Simulation summary

We ran PBE0-D3(BJ) on the gas-phase reaction SiMe3Cl → SiMe2Cl + Me and found that its Si-C bond length to the leaving ligand in the reactant is 1.862 Å, its Σ(Wiberg-Mayer bond orders) to the leaving ligand is 0.89, its inverse compliance constant of the breaking bond is 295 N/m, its net Bader charge on the leaving group in the reactant is -0.69 e and its non-ZPE-corrected dissociation energy to fragments in their unrelaxed geometries is 425 kJ mol⁻¹.

When gaseous CrO2(OH)2 (name: dihydroxodioxochromium) is calculated with CCSD(T)//ωB97X-D3(BJ) (remark: not checked against measurements; a large triples correction), the electron affinity (vertical) is 1.56 eV, the AEA is 2.48 eV and the anion vertical electron detachment energy (VEDE) is 3.21 eV.

We ran HSE06 on r2SCAN geometries on an O atom (of a hydroxyl; neighbours Ga at 1.92 Å (which has 5 O), Zn at 2.07 Å (4 O), In at 2.52 Å (5 O); H at 0.992 Å; 0.99 Å from the defect) at interstitial H (charge +1; as a hydroxyl; nearest metals Zn at 2.3 Å, Ga at 2.4 Å, Zn at 2.7 Å, In at 2.8 Å and Ga at 2.9 Å) in a-InGaZnO (In:Ga:Zn = 3:1:2) (remark: such values missed their lab check; a learned potential made the glass) and found that its electric quadrupole coupling constant C_Q of the O-17 nucleus is -5.10 MHz and its EFG tensor asymmetry is 0.52.

We ran PBEsol on r2SCAN geometries on an extra Tl atom in organosilicate glass (SiCOH) with CH2 as a quarter of its bridges (mean over cells' lowest sites) (remark: not checked against measurements; the glass is a bond-switching model) and found that its trap level E_t − E_v (+/0) is 3.66 eV.